cubic Bi₁₂SiO₂₀ [#197] | vdW-DF2 | elastic constant C33 101 GPa | elastic constant C44 19.3 GPa | elastic constant C66 19.3 GPa [experiment: C44 24.7 GPa]
B27 TiSi | r2SCAN | formation energy -0.80 eV per atom [experiment: formation enthalpy -39.2 kcal/mol (298 K)]